Mn2O7Rh2 (space group Fd-3m, No. 227) was studied in r2SCAN+U, where its incompressibility equals 167 GPa.
Within DFT-r2SCAN, La2IrPt (space group P-3m1) is found to have a mean interband ε″ (800–2500 nm) of 20.
Ba2In3Pd4Sb (space group P-4m2, No. 115) was studied in DFT-r2SCAN, where its density equals 7.84 g/cm^3.
BrRhTe (space group P3m1, No. 156) was studied in r2SCAN+rVV10, where its electron effective mass in the ab plane equals 0.97 m_e and its electron mass parallel to the c-axis equals 0.72 m_e.
CoNiV6 (space group Pm-3, No. 200) was studied in DFT-r2SCAN, where its DOS at E_F equals 0.98 per eV per atom.
Within r2SCAN+rVV10, Cl6Hg3S2Zr (space group P21/c, No. 14) is found to have a Hg–S nearest-neighbor distance of 2.40 Å and a Zr–Cl nearest-neighbor distance of 2.47 Å.
Within DFT-r2SCAN, Cr2MnSe4 (space group C2/m, No. 12) is found to have a maximum spin moment within an atomic sphere of 4.30 μB.
Within DFT-r2SCAN, AgAsO3 (space group R-3, No. 148) is found to have a Pugh's ratio B/G of 4.02, a longitudinal wave velocity of 5.15 km s⁻¹, a speed of sound (transverse waves) of 2.23 km s⁻¹, a mean sound speed of 2.52 km s⁻¹, a Debye temperature θ_D of 328 K and a minimum lattice contribution to the thermal conductivity of 1.0 W m-1 K-1.
Within DFT-r2SCAN, La2AcGaN4 (space group Cmcm) is found to have an energy separation between the two highest valence bands of 0.00 eV.
Co4EuLiP4 (space group P4/mmm, No. 123) was studied in DFT-r2SCAN, where its plasma frequency equals 3.58 eV, its rms Fermi velocity ⟨v_F²⟩^(1/2) equals 3.35 ×10⁵ m/s, its figure of merit ρ_0λ equals 14.1 ×10⁻¹⁶ Ω m², its smallest principal plasma frequency equals 3.05 eV, its largest principal value of ω_p equals 3.81 eV and its resistivity × MFP along the best axis equals 12.3 ×10⁻¹⁶ Ω m².
Within r2SCAN+rVV10, Ag2S2SbSe (space group Cmc21, No. 36) is found to have a selenium 4p band centre (filled states only, Fermi level at zero) of -3.03 eV, a n(S 3p) per atom summed over filled states of 4.8 and a sulfur 3p band centre (filled states only, Fermi level at zero) of -3.30 eV.
IrPdSn2Sr (space group P4/nmm, No. 129) was studied in DFT-r2SCAN, where its formation energy equals -0.7 eV per atom.
Within r2SCAN+rVV10, AuInSe3Sn (space group Cmcm, No. 63) is found to have a mean atoms-in-molecules (AIM) basin volume for Au of 25.6 Å^3, a mean atoms-in-molecules (AIM) basin volume for In of 16.7 Å^3, a mean atoms-in-molecules (AIM) basin volume for Sn of 22.0 Å^3 and a mean atoms-in-molecules (AIM) basin volume for Se of 28.7 Å^3.
Ni3Y2 (space group Immm, No. 71) was studied in DFT-r2SCAN, where its mean atoms-in-molecules (AIM) basin volume for Y equals 15.8 Å^3 and its mean atoms-in-molecules (AIM) basin volume for Ni equals 18.3 Å^3.
Ni2ZnZr (space group P63/mmc, No. 194) was studied in DFT-r2SCAN, where its single-crystal elastic constant C11 equals 238 GPa, its single-crystal elastic constant C12 equals 131 GPa, its single-crystal elastic constant C13 equals 110 GPa, its single-crystal elastic constant C33 equals 242 GPa and its single-crystal elastic constant C44 equals 54.8 GPa.
Within r2SCAN+rVV10, C8H6Cl4CuN4 (space group P21/c, No. 14) is found to have a valence-band separation E_v1 − E_v2 within the VBM spin channel of 0.00 eV.